H_i near the a-ZrO2/a-Al2O3 interface, d = 0.3 Å from interface 2 into a-Al2O3, bonding: 1 O (q = +1), 2 Zr (q = -1) by DFT-HSE06 (remark: one site in one model; a metastable level; the H stays a proton, with its electrons on the stack's own atoms; its depth differs with its charge; this method missed its lab check) => (+1/0) charge transition level above the a-ZrO2 VBM 4.81 eV, E_C − E_t (+1/0, a-ZrO2) 0.26 eV, (+1/0) charge transition level above the a-Al2O3 VBM 4.42 eV, E_C − E_t (+1/0, a-Al2O3) 1.02 eV